Calculated properties

crystal; case; method; remark; result
bare W(110); "reaction [C6H12BO2]* + MoCl5 → Cl* + [C6H12BO2]MoCl4* at a full inhibitor layer of pinacolborane (bound by HBpin → BC6H12O2* + ½ H2; 2.7 per nm²), 1.48 nm² cell, gas at 10 Pa"; transition-state theory on r2SCAN+rVV10; "not checked against measurements; each molecule is taken to wait as the bound ion; from a constrained structure, not a true saddle; the adsorbed precursor is ionized, so this holds only at about one per cell; the top may be a constrained point on the way into the layer; the top may be too high; with estimated vibrations"; "log10 of the prefactor of the reaction from the adsorbed state in s⁻¹ (400 °C) 11.8; log10 of the rate constant of the reaction from the adsorbed state in s⁻¹ (400 °C) -4.1"
TiN (100), bare; "reaction HfCl4 → HfCl3* + Cl* at a full inhibitor layer of pyridine (bound by pyridine → C5H4N* + ½ H2; 4.5 per nm²), 1.78 nm² cell, gas at 10 Pa"; transition-state theory on r2SCAN+rVV10; "not checked against measurements; from a constrained structure, not a true saddle; other bonds change too; the inhibitors move aside, over an unknown barrier; the top may be a constrained point on the way into the layer; the top may be too high; with estimated vibrations"; "log10 of the prefactor of the reaction from the adsorbed state in s⁻¹ (250 °C) 12.0; log10 of the rate constant of the reaction from the adsorbed state in s⁻¹ (250 °C) -1.9; log10 of the reverse rate constant in s⁻¹ (250 °C) 1.3; log10 of the forward rate per site in s⁻¹, ignoring the reverse reaction (250 °C) -11.5"
clean (111) facet of Cu; "reaction [C6H5S]* + Ru(tmm)(CO)3 → [C6H5S]Ru(tmm)(CO)2* + CO (Ru(tmm)(CO)3 = tricarbonyl(trimethylenemethane)ruthenium) at a full inhibitor layer of benzenethiol (bound by PhSH → C6H5S* + ½ H2; 5.4 per nm²), 1.48 nm² cell, gas at 10 Pa"; transition-state theory on r2SCAN+rVV10; "not checked against measurements; from a constrained structure, not a true saddle; with estimated vibrations"; "log10 of the prefactor of the reaction from the adsorbed state in s⁻¹ (250 °C) 12.6; log10 of the rate constant of the reaction from the adsorbed state in s⁻¹ (250 °C) -79.2"
clean (110) facet of Mo; reaction Hf(MeCp)2Me2 → Hf(MeCp)Me2* + MeCp* (Hf(MeCp)2Me2 = dimethylbis(methylcyclopentadienyl)hafnium), 1.12 nm² cell, gas at 10 Pa; transition-state theory on r2SCAN+rVV10; "this method missed its lab check on sticking probabilities; a higher saddle may lie on the way; crowded by its periodic images; the adsorbed molecule has a nearly broken bond; the saddle covers only part of the step; the saddle may be that of another motion; with estimated vibrations"; "log10 of the prefactor of the reaction from the adsorbed state in s⁻¹ (250 °C) 12.8; log10 of the rate constant of the reaction from the adsorbed state in s⁻¹ (250 °C) 12.0"
amorphous SiO2 with 4.1 OH per 100 Å² of surface; "reaction O-[C3H9Si]* + LaCp3 → O-La(C5H5)2* + [C3H9Si]C5H5 (LaCp3 = tris(cyclopentadienyl)lanthanum) at a full inhibitor layer of (dimethylamino)trimethylsilane (bound by SiMe3(NMe2) + H* → SiC3H9* + C2H7N; 2.8 per nm²), less one molecule per cell,, 1.45 nm² cell, gas at 10 Pa"; transition-state theory on r2SCAN+rVV10; "not checked against measurements; one patch of a glass that a learned potential made; the slab has a lower form; with estimated vibrations"; "log10 of the prefactor of the reaction from the adsorbed state in s⁻¹ (250 °C) 11.5; log10 of the rate constant of the reaction from the adsorbed state in s⁻¹ (250 °C) -18.3"
amorphous HfO2 surface with 6.7 F atoms per nm²; "reaction HfCl4 → HfCl4* (between the inhibitors) at a full inhibitor layer of aniline (bound by aniline → aniline*; 3.3 per nm²), less one molecule per cell,, 1.19 nm² cell, gas at 10 Pa"; transition-state theory on r2SCAN+rVV10; "not checked against measurements; a lower path may exist; from a constrained structure, not a true saddle; one patch of a glass that a learned potential made; the slab has a lower form; the top may be a constrained point on the way into the layer; with estimated vibrations"; "log10 of the prefactor of the reaction from the adsorbed state in s⁻¹ (250 °C) 13.1; log10 of the rate constant of the reaction from the adsorbed state in s⁻¹ (250 °C) 6.3"
bare Ru(0001); "reaction [C4H9S]* + HfCl4 → Cl* + [C4H9S]HfCl3 at a full inhibitor layer of butanethiol (bound by BuSH → C4H9S* + ½ H2; 5.7 per nm²), 1.57 nm² cell, gas at 10 Pa"; transition-state theory on r2SCAN+rVV10; "not checked against measurements; from a constrained structure, not a true saddle; the top may be a constrained point on the way into the layer; with estimated vibrations"; log10 of the prefactor of the reaction from the adsorbed state in s⁻¹ (250 °C) 12.4
Si(100)-(2×1), with one NH2 and one H on each dimer, and every NH2 on the same side of the row; reaction Si-H* + Ru(tmm)(CO)3 → Si-Ru(CO)3(tmm·H)* (Ru(tmm)(CO)3 = tricarbonyl(trimethylenemethane)ruthenium), 1.18 nm² cell, gas at 10 Pa; transition-state theory on r2SCAN+rVV10; "this method missed its lab check on sticking probabilities; from a constrained structure, not a true saddle; with estimated vibrations"; "log10 of the prefactor of the reaction from the adsorbed state in s⁻¹ (250 °C) 11.8; log10 of the rate constant of the reaction from the adsorbed state in s⁻¹ (250 °C) -4.3"
disordered RuO2 layer on Ru(0001), with 3.8 OH per nm² (a model of ruthenium's native oxide); "reaction O-H* + Hf(NMe2)4 → O-Hf(NMe2)3* + HNMe2 (Hf(NMe2)4 = tetrakis(dimethylamido)hafnium) at a full inhibitor layer of acetylacetone (enol) (bound by Hacac + OH* → C5H7O2* + H2O; 2.5 per nm²), less one molecule per cell,, 1.57 nm² cell, gas at 10 Pa"; transition-state theory on r2SCAN+rVV10; "not checked against measurements; an unconfirmed saddle; one patch of a glass that a learned potential made; other bonds change too; with estimated vibrations"; "log10 of the prefactor of the reaction from the adsorbed state in s⁻¹ (250 °C) 10.0; log10 of the rate constant of the reaction from the adsorbed state in s⁻¹ (250 °C) 10.8; log10 of the reverse rate constant in s⁻¹ (250 °C) 0.3; log10 of the reaction probability per collision (250 °C) 0.0"
clean (111) facet of Rh; "reaction [C6H5N]H* + Ru(EtCp)2 → [C6H5N]Ru(EtCp)* + EtCpH (Ru(EtCp)2 = bis(ethylcyclopentadienyl)ruthenium) at a full inhibitor layer of aniline (bound by aniline → C6H6N* + ½ H2; 3.0 per nm²), 0.99 nm² cell, gas at 10 Pa"; transition-state theory on r2SCAN+rVV10; "not checked against measurements; crowded by its periodic images; r2SCAN+rVV10's magnetism here may be an artefact; with estimated vibrations"; "log10 of the prefactor of the reaction from the adsorbed state in s⁻¹ (250 °C) 13.0; log10 of the rate constant of the reaction from the adsorbed state in s⁻¹ (250 °C) -11.9"
H-terminated 4H-SiC(0001) (one H per surface Si atom); reaction Si-H* + MoF6 → Si-MoF5* + HF, 0.98 nm² cell, gas at 10 Pa; transition-state theory on r2SCAN+rVV10; "this method missed its lab check on sticking probabilities; an electron probably moves on adsorption; its electronic state is in doubt; on the hexagonally stacked one of this polytype's two terraces; with estimated vibrations"; "log10 of the prefactor of the reaction from the adsorbed state in s⁻¹ (250 °C) 11.2; log10 of the rate constant of the reaction from the adsorbed state in s⁻¹ (250 °C) -12.0"
amorphous MoO3 with 4.1 OH/nm² (model of the native oxide on Mo); "reaction Ru(tmm)(CO)3 → Ru(tmm)(CO)2* + CO (Ru(tmm)(CO)3 = tricarbonyl(trimethylenemethane)ruthenium) at a full inhibitor layer of bis(dimethylamino)dimethylsilane (bound by SiMe2(NMe2)2 + H* → SiC4H12N* + C2H7N; 2.0 per nm²), 1.46 nm² cell, gas at 10 Pa"; transition-state theory on r2SCAN+rVV10; "not checked against measurements; a structure isn't fully relaxed; from a constrained structure, not a true saddle; one patch of a glass that a learned potential made; with estimated vibrations"; "log10 of the prefactor of the reaction from the adsorbed state in s⁻¹ (250 °C) 14.0; log10 of the rate constant of the reaction from the adsorbed state in s⁻¹ (250 °C) -4.4"
OH-terminated wz-CoO(0001), 5.7 bridge-bonded OH per nm², a model for cobalt's native oxide; "reaction O-[C6H11]* + MoO2Cl2 → O-MoOCl2(O[C6H11])* at a full inhibitor layer of 3-hexyne (bound by hexyne + H* → C6H11*; 2.8 per nm²), less one molecule per cell,, 1.40 nm² cell, gas at 10 Pa"; transition-state theory on r2SCAN+rVV10; "not checked against measurements; an unconfirmed saddle; its electronic state is in doubt; with estimated vibrations"; "log10 of the prefactor of the reaction from the adsorbed state in s⁻¹ (400 °C) 13.2; log10 of the rate constant of the reaction from the adsorbed state in s⁻¹ (400 °C) -1.6"